Calculated properties

We ran r2SCAN+rVV10 on Rb3As2Br9 (P-3m1) and found that its energy separation between the two highest valence bands is 0.58 eV.
We ran r2SCAN on orthorhombic TaVCo intermetallic (No. 38) and found that its Ta-5d N(E_F) per eV per Ta atom is 0.68, its V-3d N(E_F) per eV per V atom is 0.89 and its Co-3d N(E_F) per eV per Co atom is 0.79.
When orthorhombic BiY2SbO8 (No. 65) is calculated with r2SCAN, the calculated smallest valence-to-conduction band separation at the same k-point is 0.92 eV and the calculated SOC-corrected band gap is 0.95 eV.
We ran r2SCAN on rhombohedral Y2Rh2Zn15 intermetallic (No. 166) and found that its C11 is 183 GPa, its C12 is 61.8 GPa, its C13 is 65.7 GPa, its C33 is 174 GPa, its C44 is 41.1 GPa and its C14 is -3.2 GPa.
When monoclinic rubidium terbium dysprosium telluride (Rb3Tb2DyTe6) (No. 12) is calculated with r2SCAN+rVV10, the formation energy is -1.66 eV/atom.
When hexagonal SrRh6SiBi3 (No. 187) is calculated with r2SCAN, the optical reflectivity R at 450 nm is 55 %, the optical reflectivity R at 550 nm is 54 %, the optical reflectivity R at 633 nm is 54 % and the optical reflectivity R at 650 nm is 54 %.
We ran HSE06 on rhombohedral radium gadolinium manganese oxide (Ra4GdMn3O12) (No. 166) and found that its calculated smallest valence-to-conduction band separation at the same k-point is 0.29 eV.
We ran r2SCAN on Th2Te3O11 (P21/c) and found that its 6d orbital population per Th atom (occupied states) is 1.3, its centroid of the occupied Th 6d PDOS (E_VBM = 0) is -3.44 eV, its 5f orbital population per Th atom (occupied states) is 0.6, its centroid of the occupied Th 5f PDOS (E_VBM = 0) is -2.26 eV, its 5s orbital population per Te atom (occupied states) is 1.2 and its centroid of the occupied Te 5s PDOS (E_VBM = 0) is -8.50 eV.
When tetragonal YPtAl5 intermetallic (No. 123) is calculated with r2SCAN, the C11 is 222 GPa, the C12 is 28.9 GPa, the C13 is 53.6 GPa, the C33 is 205 GPa, the C44 is 59.4 GPa and the C66 is 57.8 GPa.
We ran r2SCAN+rVV10 on monoclinic C6H18SSi2 (No. 15) and found that its conduction-band effective mass is 0.57 m₀.
When orthorhombic silver chromium fluoride (Ag3CrF7) (No. 65) is calculated with r2SCAN+U, the Cr local moment is 2.36 Bohr magnetons.
When orthorhombic NiCu2YSr2O7 (No. 46) is calculated with r2SCAN+U, the C11 is 192 GPa, the C12 is 76.7 GPa, the C13 is 73.4 GPa, the C22 is 240 GPa, the C23 is 89.4 GPa and the C33 is 263 GPa.
We ran r2SCAN+rVV10 on Hg2MnTe3 (P3m1) and found that its Mn spin moment magnitude (with SOC) is 4.36 Bohr magnetons.
When orthorhombic Ba5Zn6 intermetallic (No. 65) is calculated with r2SCAN, the volume is 33.2 A^3/atom.
When tetragonal Fe3Ru intermetallic (No. 123) is calculated with r2SCAN, the plasma energy is 4.67 eV, the rms band velocity at the Fermi level is 3.91 ×10⁵ m/s, the resistivity–mean free path product (ρλ) is 10.2 ×10⁻¹⁶ Ω m², the ħω_p,min is 4.29 eV, the Drude plasma energy (maximum over directions) is 4.85 eV and the resistivity–mean free path product along the best axis is 9.36 ×10⁻¹⁶ Ω m².
When orthorhombic iridium zinc silicide (Ir2ZnSi) (No. 63) is calculated with r2SCAN, the DOS at E_F is 0.45 per eV per atom.